Computed values

r2SCAN+U+rVV10 gives K₃Fe₄Cl₁₂ in #6 a density of 2.80 g/cc, an energy relative to the most stable decomposition products of 43 meV/atom and a density of states at the Fermi level of 0.23 per eV per atom.

r²SCAN gives Li4HfO3F2 in Immm a density of 5.24 g/cc, an energy relative to the most stable decomposition products of 21 meV/atom and a cohesive energy of the solid of 5.35 eV per atom.

r²SCAN predicts that potassium digermanate in #146 has a density of 3.58 g/cc, an energy relative to the most stable decomposition products of 33 meV/atom and a cohesive energy of the solid of 4.52 eV per atom.

r²SCAN gives CaMnCoB₆ in #44 a density of 4.51 g/cc, an energy relative to the most stable decomposition products of 45 meV/atom, a cohesive energy of the solid of 5.64 eV per atom and a density of states at the Fermi level of 0.32 per eV per atom.

r²SCAN predicts that EuAg₂Si₂ in #139 has a density of 7.25 g/cc, an energy relative to the most stable decomposition products of -17 meV/atom, a cohesive energy of the solid of 3.83 eV per atom and a density of states at the Fermi level of 0.44 per eV per atom.

r²SCAN predicts that tungsten carbide in #221 has a density of 13.13 g/cc, a cohesive energy of the solid of 7.10 eV per atom and a density of states at the Fermi level of 0.62 per eV per atom. Experiment gives WC (hexagonal, P-6m2) a density of 15.6 g/cm³ and a cohesive energy of 8.31 eV per atom (atomization energy from thermochemical data at 298 K).

r²SCAN gives Na₅Pu₃O₁₂ in #174 a density of 6.05 g/cc, an energy relative to the most stable decomposition products of 62 meV/atom, a cohesive energy of the solid of 4.84 eV per atom and a density of states at the Fermi level of 0.22 per eV per atom.

r2SCAN+U predicts that MgScO₂Cl in #10 has a density of 3.31 g/cc.

r2SCAN+rVV10 gives Cs5At4Cl in P4/mmm a density of 5.47 g/cc and an energy relative to the most stable decomposition products of 21 meV/atom.

r2SCAN+rVV10 gives europium oxyhydroxide in #160 a density of 5.75 g/cc, an energy relative to the most stable decomposition products of 106 meV/atom and a cohesive energy of the solid of 4.97 eV per atom.

GGA-PBE predicts that palladium(II) chloride in #14 has a density of 3.44 g/cc, an energy relative to the most stable decomposition products of 8 meV/atom and a cohesive energy of the solid of 2.72 eV per atom. When PdCl2 (phase not stated) is measured, the density is 4.08 g/cm³ (291 K) and the cohesive energy is 2.83 eV per atom (heats of formation).

r²SCAN predicts that ThRuSi in I41md has a density of 9.55 g/cc, a cohesive energy of the solid of 6.38 eV per atom and a density of states at the Fermi level of 0.631 per eV per atom.

GGA-PBE gives Bi4Si3O12 in P-43m a density of 3.42 g/cc, an energy relative to the most stable decomposition products of 249 meV/atom and a cohesive energy of the solid of 4.98 eV per atom. Measurements on Bi4Si3O12 (eulytite, I-43d) find a density of 6.6 g/cm³ (298 K, specific gravity).

r2SCAN+U predicts that NaFePt₂O₆ in #11 has a density of 8.22 g/cc and an energy relative to the most stable decomposition products of 63 meV/atom.

r²SCAN gives ZnMoN2 in P63mc a density of 7.52 g/cc and a cohesive energy of the solid of 4.59 eV per atom.

r2SCAN+rVV10 gives ferric hydroxide in #9 a density of 3.45 g/cc, an energy relative to the most stable decomposition products of 29 meV/atom and a cohesive energy of the solid of 4.20 eV per atom. When Fe(OH)3 (phase not stated) is measured, the density is 3.12 g/cm³ and the cohesive energy is 2639.8 kJ/mol (298 K).